First-principles data

crystal  system  method  remark  result
reaction NH3* → NH2* + H* on Ru(0001) precovered with 1.3 chd per nm²  1.59 nm² cell, chd: 1,3-cyclohexadiene  rev-vdW-DF2  this method missed its lab check on clean surfaces' barriers; the search may have missed a lower arrangement of the layer  forward barrier Ea,fwd, referenced to the adsorbed reactant 1.18 eV; activation energy of the reverse reaction from the separately adsorbed products 1.39 eV
bond scission of adsorbed Al(CH3)I2 that gives Al(CH3)I* and I* on molybdenum (110)  -  rev-vdW-DF2  this method missed its lab check; a bond is so stretched that an adsorbate may be little more than its pieces; a pose with a barely broken bond is lower; the path may not begin at the reactant's pose  forward barrier Ea,fwd, referenced to the adsorbed reactant 3.24 eV
reaction AlH(EtCp)* → AlH* + (EtCp)* on Al/Ir-terminated IrAl(110)  -  rev-vdW-DF2  this method missed its lab check  forward barrier Ea,fwd, referenced to the adsorbed reactant 0.41 eV
surface reaction CHOH(ad) → CH(ad) + OH(ad) on Si-terminated MoSi2(10-11) (hexagonal phase)  -  r2SCAN+rVV10//rev-vdW-DF2  the same calculation in rev-vdW-DF2 missed its lab check  forward barrier Ea,fwd, referenced to the adsorbed reactant 0.38 eV